First-principles data

r2SCAN run on amorphous InGaZnO4 (cooled at 3 K/ps), O atom (bonded to 1 In and 2 Ga; to 2 Ga and 1 Zn without the defect; 3.61 Å from the defect) at an O vacancy holding two H (charge +2; as one H on metal and a hydroxyl; the missing O was bonded to 1 In, 1 Ga and 2 Zn; nearest metals Ga at 1.9 Å, Zn at 2.1 Å, Zn at 2.5 Å, In at 2.6 Å and Ga at 3.5 Å) (remark: such values missed their lab check; a learned potential made the glass; includes a lasting rearrangement of the glass) finished: ¹⁷O quadrupole coupling constant (C_Q) = -0.93 MHz, asymmetry parameter η of the electric field gradient tensor = 0.83
rev-vdW-DF2 run on (101) surface of α-cristobalite SiO2 with 4.9 Q³ silanols/nm², band of the Si-O stretch of OH bonded to Si (mixed with the motion of the slab's own bonds; bend of OH bonded to Si; the higher in wavenumber of 2 such; one mode per cell) at the reacting site after the step O-H* + HfCl4 → O-HfCl3* + HCl, 1.6 nm² supercell (remark: the product may have lower forms) finished: average bond length for the stretching mode = 1.633 angstrom
rev-vdW-DF2//r²SCAN+rVV10 run on Si(111), with one H on each top Si atom, etch step (*Si)GeCl3 + Cl(g) → *Si• + GeCl4(g) (Cl• breaking the last Ge-Si back bond, from the Ge side), 1.15 nm² cell (remark: r2SCAN+rVV10 missed its lab check on barriers; its electronic state is in doubt; semilocal DFT tends to lower or remove radicals' barriers; the saddle covers only a later part of the step; the saddle covers only part of the step) finished: reverse reaction barrier with the products still adsorbed = 0.37 eV
optB88-vdW//r²SCAN+rVV10 run on clean (0001) surface of ruthenium, reaction HfCp(NMe2)3 → Hf(C5H5)(NMe2)2* + NMe2* (HfCp(NMe2)3 = (cyclopentadienyl)tris(dimethylamido)hafnium) at a full inhibitor layer of butanoic acid (bound by nPrCOOH → C4H7O2* + ½ H2; 6.3 per nm²), 1.57 nm² surface unit cell (remark: not checked against measurements; a surface atom is drawn up, over an unknown barrier; an inhibitor lifts off the surface, over an unknown barrier; from a constrained structure, not a true saddle; includes a rearrangement of the surface; its electronic state is in doubt; the inhibitors move aside, over an unknown barrier) finished: TS energy relative to separated reactants = 5.14 eV, activation energy Ea referenced to the adsorbed state = 5.95 eV, change in transition-state energy on inhibition, inhibited minus uninhibited, most favourable site on each surface = 6.84 eV
PBEsol on rescaled r²SCAN geometries run on NiAl [Pm-3m], free-standing 0.72 nm thick (100) film, 5 atomic layers, both faces Al-terminated (remark: not checked against measurements) finished: energy ΔE above the bulk crystal at T = 0 K with Al metal as the reservoir for atoms in excess of stoichiometry = 0.312 eV atom⁻¹, 0 K surface excess energy per nominal area with a metallic Al reservoir for off-stoichiometric atoms = 1.53 J/m²